First-principles data

Crystal & Space group & Case & Method & Theoretical min. direct gap [eV] \\
\hline
Al3Ga3As4Sb2 & Cm & - & RPBE & 0.736 \\
CGe$_{2}$Si$_{2}$Sn & P3m1 & (11$\bar{2}$0)-oriented surface, 3.8 Å thick & r²SCAN & 0.990 \\